Q: What does HSE06 (relaxed in HSE06) give for interstitial O in a non-crystalline In-Ga-Zn mixed oxide (In:Ga:Zn = 1:1:2 by moles of metal) (remark: a learned potential made the glass; not checked against measurements; it may sooner change its charge at most sites; a lower hop is often missed)?
A: The standard deviation over sites of the lowest single-hop barrier (charge 0, the O-O bond passes to another pair of O) is 0.20 eV.

Task: estimate the r2SCAN result for O_i in a melt-quenched a-InGaZnO4 model, dT/dt = -270 K/ps during the quench (remark: a learned potential made the glass; not checked against measurements; it may sooner change its charge at most sites; a lower hop is often missed).
Answer: standard deviation over sites of the lowest single-hop barrier (charge 0, the O-O bond passes to another pair of O) 0.19 eV

Task: estimate the r2SCAN result for O-vacancy defect in a-In-Ga-Zn-O of metal composition In:Ga:Zn = 4:2:3 (atomic) (remark: a learned potential made the glass; not checked against measurements).
Answer: standard deviation over sites of the lowest single-hop vacancy migration barrier, charge +2 0.29 eV

Task: estimate the HSE06 (relaxed in HSE06) result for H_O (one H on an O site) in amorphous In-Ga-Zn oxide with In:Ga:Zn = 3:2:1 (remark: a learned potential made the glass; not checked against measurements; in r2SCAN it would probably ionise first at some sites).
Answer: σ_sites of the minimum single-hop barrier for H moving from a metal to a hydroxyl, q = +1 0.31 eV

Task: estimate the HSE06 result for interstitial F in amorphous In-Ga-Zn oxide (In:Ga:Zn = 2:1:2) (remark: a learned potential made the glass; not checked against measurements; a lower hop is often missed; one hop doesn't show how mobile it is).
Answer: standard deviation over sites of the lowest single-hop barrier for F migration, charge -1 0.44 eV

Task: estimate the HSE06 (relaxed in HSE06) result for an O vacancy with one H inside, in amorphous InSnO (cation ratio In:Sn = 5:1) (remark: a learned potential made the glass; not checked against measurements; in r2SCAN it would probably ionise first at some sites).
Answer: σ_sites of the minimum single-hop barrier for H moving from a metal to a hydroxyl, q = +1 0.40 eV

Task: estimate the r2SCAN result for an O vacancy holding one H in amorphous Sn-Zn oxide (Sn:Zn = 1:2) (remark: a learned potential made the glass; not checked against measurements).
Answer: σ_sites of the minimum single-hop barrier for H moving from a metal to a hydroxyl, q = +1 0.19 eV and standard deviation among sites of the lowest barrier to a single H jump between cations, q = +1 0.58 eV

Task: estimate the HISS result for an O vacancy with one H inside, in amorphous GaSnO (cation ratio Ga:Sn = 1:1) (remark: a learned potential made the glass; not checked against measurements).
Answer: σ_sites of the minimum single-hop barrier for H moving from a metal to a hydroxyl, q = +1 0.35 eV

Q: What does DD-PBE0 give for F on O's site in amorphous In-Ga oxide (In:Ga = 2:1) (remark: a learned potential made the glass; not checked against measurements; a lower hop is often missed; one hop doesn't show how mobile it is; the sites that gave a value needn't be typical)?
A: The standard deviation over sites of the lowest single-hop barrier for F migration, charge +1 is 0.73 eV.

Task: estimate the DD-PBE0 result for an O vacancy holding one H in amorphous In-Mg oxide (In:Mg = 5:1) (remark: a learned potential made the glass; not checked against measurements; in r2SCAN it would probably ionise first at some sites).
Answer: standard deviation among sites of the lowest barrier to a single H jump between cations, q = +1 0.54 eV

Q: What does HSE06 (relaxed in HSE06) give for chlorine interstitial (Cl_i) in amorphous Ga-Zn oxide with Ga:Zn = 1:2 (remark: a learned potential made the glass; not checked against measurements; a lower hop is often missed; one hop doesn't show how mobile it is)?
A: The standard deviation over sites of the lowest single-hop barrier for Cl migration, charge -1 is 0.38 eV.

Task: estimate the r2SCAN result for interstitial O in amorphous In-Ga oxide (In:Ga = 1:1) (remark: a learned potential made the glass; not checked against measurements; it may sooner change its charge at most sites; a lower hop is often missed).
Answer: standard deviation over sites of the lowest single-hop barrier (charge 0, the O-O bond passes to another pair of O) 0.23 eV

Q: What does HISS give for interstitial H in a non-crystalline In-Sn-Zn mixed oxide (In:Sn:Zn = 3:1:2 by moles of metal) (remark: a learned potential made the glass; not checked against measurements; in r2SCAN it would probably ionise first at some sites; a larger cell would probably lower r2SCAN's barrier at some sites)?
A: The standard deviation among sites of the lowest barrier to a single H jump between cations, q = -1 is 0.63 eV.